Formula; Symmetry; Functional; Calculated min. direct gap [eV]
Sr2ThLi2S5; C2/m; r²SCAN+SOC; 2.243
CdHg4S5; I-4; HSE06; 0.756